crystal, symmetry, system, theory, remark, mean electron effective mass [m_e], experiment
PbFCl-type BaFI, -, -0.8% uniaxial strain along [100], PBEsol, -, 0.46, -
KLiTa2O6, R32, -, PBEsol, -, 0.48, -
copper(I) iodide (CuI), -, 2D sheet, PBE, -, 0.35, -
willemite-II Si3N4, I-43d, -, GFN1-xTB (tight binding), -, 0.76, "Si3N4 (amorphous): electron mass 0.5 m_e (film, approximate value)"
bismuth niobate (BiNbO4), Cmmm, -, LDA, -, 0.53, -
Y3ScIn2N6, Pmmm, -, PBEsol, -, 0.10, -
SrMgOS, R3m, at 12 GPa, PBEsol, doubtful, 0.35, -
GeSi11, Pmm2, -, GLLB-SC, doubtful, 0.27, -
MgCdZn2O4, Cm, -1% biaxial strain in the (001) plane, PBE, -, 0.17, -
NaICl2, R-3m, -, PBE, -, 1.25, -
CdZn3S2Te2, Cmm2, +0.5% uniaxial strain along [001], PBEsol, -, 0.10, -
Sc2MgCdAl2O8, Pm, on the lattice of Sc2MgCdGa2O8, PBEsol, -, 0.43, -
HfSn3O8, C222, -0.75% biaxial strain in the (001) plane, PBEsol, -, 0.32, -
In2TeO, Ama2, -, LDA, doubtful: the gap is so narrow that the bands may be inverted, 0.16, -
GaPSe4, I-4, -3.6% biaxial strain in the (001) plane, GLLB-SC, -, 0.75, -
cubic SrHfO3, Pm-3m, at 8 GPa, rSCAN, -, 0.47, -
Sr2CaF6, Immm, at 10 GPa, PBEsol, -, 0.52, -
cubic GeTiO3, -, -, PBEsol, doubtful, 0.27, -
YScAlN3, P3m1, -, PBE, doubtful: the gap is so narrow that the bands may be inverted, 0.27, -
PbGeTi2O6, I4mm, -1% biaxial strain in the (001) plane, PBE, doubtful, 1.29, -
LiBiTeO6, Imma, "+1.5% biaxial strain in the (001) plane, other dimensions held", r2SCAN, -, 0.38, -
LuYO3, P3m1, -, PBEsol, doubtful, 0.79, -
Tl2CsScF6, I4/m, -, LAK, -, 0.53, -
Hg2ZnTe3, C2, +1% biaxial strain in the (001) plane, GLLB-SC, doubtful, 0.32, -